formula; symmetry; system; method; remark; result
WC; No. 187; WC-type structure, under a constant hydrostatic pressure of 8 GPa, in tension along [0001], other stresses relaxed, stress and strain counted from the hydrostatic state; DFT (r2SCAN); past the first instability in r2SCAN; "transverse strain (along [2-1-10], at 15% tensile strain) -2.3 %; transverse strain (along [2-1-10], at 17.5% tensile strain) -2.6 %; transverse strain (along [2-1-10], at 20% tensile strain) -2.9 %; transverse strain (along [2-1-10], at 22.5% tensile strain) -3.4 %; transverse strain (along [2-1-10], at 25% tensile strain) -3.8 %; transverse strain (along [2-1-10], at 27.5% tensile strain) -4.2 %"
HfB2; P6/mmm; AlB2-type structure, in tension along [2-1-10], other stresses relaxed; DFT (r2SCAN); past the first instability in r2SCAN; "transverse strain (along [0001], at 27.5% tensile strain) -4.7 %; transverse strain (along [0001], at 30% tensile strain) -4.8 %; transverse strain (along [0001], at 32.5% tensile strain) -4.7 %"
Ti5Si3; P63/mcm; Mn5Si3-type structure, in tension along [10-10], other stresses relaxed; DFT (r2SCAN); past the first instability in r2SCAN; "transverse strain (perpendicular to the load and to [-12-10], at 20% tensile strain) -2.4 %; transverse strain (perpendicular to the load and to [-12-10], at 22.5% tensile strain) -2.8 %; transverse strain (perpendicular to the load and to [-12-10], at 25% tensile strain) -3.2 %; transverse strain (perpendicular to the load and to [-12-10], at 27.5% tensile strain) -3.6 %; transverse strain (perpendicular to the load and to [-12-10], at 30% tensile strain) -5.1 %"
PtAl2; No. 225; fluorite-type structure, in tension along [210], other stresses relaxed; DFT (r2SCAN); past the first instability in r2SCAN; "transverse strain (perpendicular to the load and to [001], at 25% tensile strain) -6.2 %; transverse strain (perpendicular to the load and to [001], at 27.5% tensile strain) -6.6 %; transverse strain (perpendicular to the load and to [001], at 30% tensile strain) -7.2 %; transverse strain (perpendicular to the load and to [001], at 32.5% tensile strain) -7.6 %; transverse strain (perpendicular to the load and to [001], at 35% tensile strain) -8.0 %; transverse strain (perpendicular to the load and to [001], at 37.5% tensile strain) -8.4 %"
InP; No. 216; ordered S-for-P substitution (1 per 8 P sites), neutral In8P7S cell of symmetry F-43m, in tension along [111], other stresses relaxed; DFT (r2SCAN); -; "transverse strain (along [1-10], at 1% tensile strain) -0.3 %; transverse strain (along [1-10], at 2.5% tensile strain) -0.7 %; transverse strain (along [1-10], at 5% tensile strain) -1.3 %; transverse strain (along [1-10], at 7.5% tensile strain) -1.8 %; transverse strain (along [1-10], at 10% tensile strain) -2.3 %; transverse strain (along [1-10], at 12.5% tensile strain) -2.6 %"
BaZrO3; No. 221; cubic perovskite structure, in tension along [111], other stresses relaxed; DFT (r2SCAN); past the first instability in r2SCAN; "transverse strain (perpendicular to the load and to [1-10], at 7.5% tensile strain) -1.9 %; transverse strain (perpendicular to the load and to [1-10], at 10% tensile strain) -2.4 %; transverse strain (perpendicular to the load and to [1-10], at 12.5% tensile strain) -2.9 %; transverse strain (perpendicular to the load and to [1-10], at 15% tensile strain) -3.4 %; transverse strain (perpendicular to the load and to [1-10], at 17.5% tensile strain) -3.9 %; transverse strain (perpendicular to the load and to [1-10], at 20% tensile strain) -4.3 %"
SiC; No. 216; in compression along [111], other stresses relaxed; DFT (r2SCAN); -; "transverse strain (perpendicular to the load and to [1-10], at 0.8% compressive strain) 0.1 %; transverse strain (perpendicular to the load and to [1-10], at 2% compressive strain) 0.2 %; transverse strain (perpendicular to the load and to [1-10], at 4% compressive strain) 0.4 %; transverse strain (perpendicular to the load and to [1-10], at 6% compressive strain) 0.7 %; transverse strain (perpendicular to the load and to [1-10], at 8% compressive strain) 1.0 %; transverse strain (perpendicular to the load and to [1-10], at 10% compressive strain) 1.3 %"
Ag; Fm-3m; in tension along [211], other stresses relaxed; DFT (r2SCAN); past the first instability in r2SCAN; "transverse strain (perpendicular to the load and to [01-1], at 10% tensile strain) -3.5 %; transverse strain (perpendicular to the load and to [01-1], at 12.5% tensile strain) -4.6 %; transverse strain (perpendicular to the load and to [01-1], at 15% tensile strain) -5.7 %; transverse strain (perpendicular to the load and to [01-1], at 17.5% tensile strain) -6.9 %; transverse strain (perpendicular to the load and to [01-1], at 20% tensile strain) -8.2 %"
MoSi2; No. 180; C40 structure, in tension along [0001], other stresses relaxed; DFT (r2SCAN); "treated as a metal, though r2SCAN gives it a small gap; past the first instability in r2SCAN"; "transverse strain (perpendicular to the load and to [2-1-10], at 30% tensile strain) -3.6 %; transverse strain (perpendicular to the load and to [2-1-10], at 32.5% tensile strain) -3.7 %"
CdSe; No. 216; in tension along [100], other stresses relaxed; DFT (r2SCAN); past the first instability in r2SCAN; "transverse strain (along [010], at 27.5% tensile strain) -9.1 %; transverse strain (along [010], at 30% tensile strain) -9.6 %; transverse strain (along [010], at 32.5% tensile strain) -10.1 %; transverse strain (along [010], at 35% tensile strain) -10.6 %; transverse strain (along [010], at 37.5% tensile strain) -10.9 %; transverse strain (along [010], at 40% tensile strain) -11.3 %"
AlN; No. 186; ordered Te-for-N substitution (1 per 8 N sites), wurtzite structure, neutral Al8N7Te cell of symmetry P3m1, in tension along [0001], other stresses relaxed; DFT (r2SCAN); -; "transverse strain (along [2-1-10], at 1% tensile strain) -0.2 %; transverse strain (along [2-1-10], at 2.5% tensile strain) -0.4 %; transverse strain (along [2-1-10], at 5% tensile strain) -0.8 %; transverse strain (along [2-1-10], at 6.2% tensile strain) -0.9 %; transverse strain (along [2-1-10], at 7.5% tensile strain) -1.1 %; transverse strain (along [2-1-10], at 8.8% tensile strain) -1.2 %"
KTaO3; No. 221; cubic perovskite structure, in tension along [110], other stresses relaxed; DFT (r2SCAN); "run without spin, though a magnetic state lies lower at the highest stress; past the first instability in r2SCAN"; "transverse strain (perpendicular to the load and to [001], at 1% tensile strain) -0.4 %; transverse strain (perpendicular to the load and to [001], at 2.5% tensile strain) -1.0 %; transverse strain (perpendicular to the load and to [001], at 5% tensile strain) -1.9 %; transverse strain (perpendicular to the load and to [001], at 7.5% tensile strain) -2.7 %; transverse strain (perpendicular to the load and to [001], at 10% tensile strain) -3.3 %; transverse strain (perpendicular to the load and to [001], at 12.5% tensile strain) -3.8 %"